Calculated properties

Ba2GeSb4S10 (P42/mbc) | r2SCAN+rVV10 | binding energy of the lowest exciton with the ions' screening 0.0225 eV | radius of the lowest exciton with the ions' screening 16.7 Å | share by which the ions weaken the binding of the lowest exciton, be it direct or indirect 72 % | phonon energy under which nine tenths of the ions' screening lies 48 meV